According to r2SCAN, Ti2CoIr2CuIn2 [P-4m2] has an electric field gradient (EFG) Vzz at titanium nuclei of -0.37 ×10²¹ V/m², an EFG asymmetry parameter η at the Ti site of 0.77, an unsigned quadrupole coupling constant (QCC) of Ti of 2.19 MHz, a max. NQR freq. (Ti) of 0.439 MHz, an electric field gradient (EFG) Vzz at cobalt nuclei of 0.14 ×10²¹ V/m² and an EFG asymmetry parameter η at the Co site of 0.00.
At the r2SCAN level, Mn2GdGe2 [I4/mmm] shows a G-modulus of 52.1 GPa, a Young's modulus of elasticity of 129 GPa, a Poisson ratio (ν) of 0.24, a density ρ of 7.46 g/cm3, a bulk modulus of 82.2 GPa and an elastic anisotropy index Aᵁ of 0.01.
According to r2SCAN, CaPdSn [Pnma] has a small-sphere absorption in water over the 400–700 nm range of 23 μm²/μm³ and a small-sphere absorption in water over the 700–1350 nm range of 6.5 μm²/μm³.
According to r2SCAN, Fe4TmB [P6/mmm] has an ε2^inter(3 eV) of 14 and an ε2^inter(5 eV) of 6.8.
At the r²SCAN+rVV10 level, AlInZnTe2Se2 [P1] shows an electron effective mass along a direction 10° from [1−11] of 0.22 m₀, an electron effective mass along a direction 8° from [100] of 0.26 m₀ and an electron effective mass along a direction 19° from [011] of 0.37 m₀.
According to r²SCAN+U+rVV10 shifted to the HSE06 gap, WOF3 [C2/m] has an energy at which direct absorption first reaches 10 per micrometre of 1.05 eV and a limiting efficiency of a 0.5-micrometre-thick solar cell based on the direct absorption spectrum of 19.0 %.
According to r2SCAN, GaNb5Ta2 [I4/mmm] has a N(EF) with SOC of 1.17 per eV per atom.
At the r2SCAN level, SnIn4Co2Hf4 [P2/m] shows a number of 5d electrons per hafnium atom in filled states of 3.2, a centroid of the occupied Hf 5d PDOS (EF = 0) of -2.47 eV, a number of 3d electrons per cobalt atom in filled states of 7.8, a centroid of the occupied Co 3d PDOS (EF = 0) of -2.33 eV, a number of 5s electrons per indium atom in filled states of 1.1 and a centroid of the occupied In 5s PDOS (EF = 0) of -6.27 eV.
At the r²SCAN+rVV10 level, ZrCuKTe2S [Cmcm] shows a copper 3d density of states at the Fermi energy per eV per copper atom of 0.014, a zirconium 4d density of states at the Fermi energy per eV per zirconium atom of 0.096, a tellurium 5s density of states at the Fermi energy per eV per tellurium atom of 0.00, a tellurium 5p density of states at the Fermi energy per eV per tellurium atom of 0.023 and a sulfur 3p density of states at the Fermi energy per eV per sulfur atom of 0.011.
According to r²SCAN+rVV10, Ra2TeSe [R-3m] has an energy above the hull (EAH) of 11 meV per atom, a cohesive energy Ec of 4.25 eV atom⁻¹, a density ρ of 6.36 g/cm3 and an E_form (SOC) of -2.109 eV atom⁻¹.
According to r2SCAN, Y3N2S [P-3m1] has a C11 of 262 GPa, a C12 of 75.4 GPa, a C13 of 76.3 GPa, a C33 of 254 GPa, a C44 of 104 GPa and a C14 of 12.4 GPa.
At the r²SCAN+U+rVV10 level, VCs2IBr5 [I4mm] shows an electron density-of-states effective mass of 1.3 m₀, an effective conduction band density of states (300 K) of 3.6e+19 cm^-3, a spacing of the two lowest conduction bands in the spin channel of the CBM of 0.24 eV, an energy separation to the opposite-spin conduction band minimum of 0.99 eV, a mh of 1.2 m₀ and an effective hole mass for density of states calculations of 1.6 m₀.